* Ir(100)-mediated conversion of Ir(acac)(CO)* to Ir(CO)* and acac*, acac: acetylacetonate: r2SCAN+rVV10//rev-vdW-DF2 (remark: the same calculation in rev-vdW-DF2 missed its lab check; the saddle is mainly another motion than the bond's breaking) activation barrier from the adsorbed reactant 0.74 eV
* SiFI* dissociation to SiI* + F* on the CoSi2(110) surface exposing both Co and Si: r2SCAN+rVV10//rev-vdW-DF2 (remark: the same calculation in rev-vdW-DF2 missed its lab check) activation barrier from the adsorbed reactant 0.90 eV
* the reaction SiFI3* → SiI3* + F* on Si-terminated hexagonal MoSi2(10-11): rev-vdW-DF2 (remark: this method missed its lab check) activation barrier from the adsorbed reactant 0.99 eV, energy of the transition state relative to the gas-phase reactant 0.30 eV
* the reaction Ru(OH)* → RuO* + H* on Al/Ru-terminated RuAl(110): r2SCAN+rVV10//rev-vdW-DF2 (remark: the same calculation in rev-vdW-DF2 missed its lab check; the slab's lower magnetic state isn't used) activation barrier from the adsorbed reactant 1.12 eV
* the reaction Ni(Me-amd)2* → Ni(CH3NC(CH3)NCH2)(Me-amd)* + H* on Al/Ni-terminated NiAl(110) precovered with 21.9 Ni per nm², 1.64 nm² cell, Me-amd: N,N'-dimethylacetamidinate: r2SCAN+rVV10//rev-vdW-DF2 (remark: the same calculation in rev-vdW-DF2 missed its lab check on clean surfaces' barriers; the surface itself rearranges; may include the slab's own magnetism; the program warned about an electronic state) activation barrier from the adsorbed reactant 0.55 eV
* the reaction CH3CH2OH* → CH3CHOH* + H* on Ru(0001) precovered with 11.8 F per nm², 1.02 nm² cell: r2SCAN+rVV10//rev-vdW-DF2 (remark: the same calculation in rev-vdW-DF2 missed its lab check on clean surfaces' barriers) activation barrier from the adsorbed reactant 1.61 eV
* IrCl(CO)3* → IrCl(CO)2* + CO* on Al/Ir-terminated IrAl(110) with 15.6 Ir/nm² preadsorbed, slab cell with a surface area of 1.02 nm²: RPBE//rev-vdW-DF2 (remark: it may split as it lands; the barrier may be far too high, as the path may not begin at the reactant's lowest pose) activation barrier from the adsorbed reactant 0.46 eV
* H2 dissociation (H2* → 2 H*) on Mo(321) with 2.7 preadsorbed CH2CHCH2 per nm², slab cell with a surface area of 1.11 nm²: rev-vdW-DF2 (remark: this method missed its lab check on clean surfaces' barriers) activation barrier from the adsorbed reactant 0.06 eV, reverse activation barrier from the separately adsorbed products 1.30 eV, energy of the transition state relative to the gas-phase reactant -0.16 eV, energy of the transition state less that on the clean surface, both relative to the gas 0.24 eV